Calculated properties

1. gas-phase reaction IrF4 → IrF3 + F: ωB97M-V//PBE0-D3(BJ) (remark: not checked against measurements) bond dissociation enthalpy, ΔH_298 372.7 kJ/mol, reaction free energy at 298 K and 1 bar 328 kJ/mol, reaction free energy at 500 K and 1 bar 297 kJ/mol, reaction free energy at 700 K and 1 bar 267 kJ/mol
2. wurtzite AlN with 16.7% Mg and 16.7% Zr on the cation sublattice, (0001) film, ε_xx = ε_yy = -3%, single SQS cell (Al32Mg8Zr8N48): DFT-r2SCAN (remark: not checked against measurements) static dielectric constant perpendicular to c at fixed strain 9.33, ε_zz (static, z ∥ c) at constant strain 11.59
3. β-Si3N4 (0001) surface with NH2 and NH densities of 6.0 and 6.0 nm⁻², respectively, reaction N-H* + SiH4 → N-SiH3* + H2 (first ligand exchange), slab model with a 1.50 nm² lateral cell: transition-state theory on ωB97M-V//r2SCAN+rVV10 (remark: r2SCAN+rVV10 missed its lab check on barriers) log10 r (r in s⁻¹ per free site), from the gas phase at 1 Torr and 100 °C -15.1, log10 r (r in s⁻¹ per free site), from the gas phase at 1 Torr and 200 °C -11.4, log10 r (r in s⁻¹ per free site), from the gas phase at 1 Torr and 300 °C -9.0, log10 r (r in s⁻¹ per free site), from the gas phase at 1 Torr and 400 °C -7.3, log10 k (s⁻¹) for barrier crossing from the adsorbed state, 100 °C -8.7, log10 k (s⁻¹) for barrier crossing from the adsorbed state, 200 °C -4.5
4. amorphous In-Ga-Zn oxide (In:Ga:Zn = 1:1:2), Zn atom (neighbours O at 2.04, 2.05, 2.17, 2.27 and 2.39 Å; H at 1.82 Å; nearest metal In at 3.10 Å; 1.82 Å from the defect) at interstitial H (charge -1; as H on metal; nearest metals Zn at 1.8 Å, In at 1.9 Å, Zn at 2.9 Å, Ga at 3.0 Å and Zn at 3.2 Å): HSE06 on r2SCAN geometries (remark: such values missed their lab check; a learned potential made the glass; usually not the lowest form at this charge; the sign means little, as η is near 1) C_Q (e²qQ/h) of ⁶⁷Zn -11.7 MHz, EFG asymmetry parameter η 0.92